Calculated properties

When the reaction Si-H* + MoCl5 → Si-MoCl4* + HCl on silicon (100) surface, 2×1 dimer reconstruction, with one hydrogen atom on each dimer atom (surface cell area 1.18 nm²) is calculated with rev-vdW-DF2//r²SCAN+rVV10 (remark: r2SCAN+rVV10 missed its lab check on barriers), the energy barrier with respect to the adsorbed state is 0.74 eV and the energy of the transition state with respect to the separated reactants is 0.02 eV.
When the ligand transfer F* + SiHCl(CH3)2 → Cl* + SiHF(CH3)2, which hands Cl to a top Si atom (originally bonded to 3 O and 1 F) on amorphous SiO₂ (4.1 F nm⁻²) (1.45 nm² supercell) is calculated with ωB97M-V//r²SCAN+rVV10 (remark: r2SCAN+rVV10 missed its lab check on barriers; one patch of a glass that a learned potential made), the reaction barrier with respect to the adsorbed reactant is 1.82 eV, the E_TS − E_separated reactants is 1.31 eV, the reverse barrier from the adsorbed products is 1.54 eV and the E_a,overall (largest rise from any state to a later one, incl. desorption) is 1.82 eV.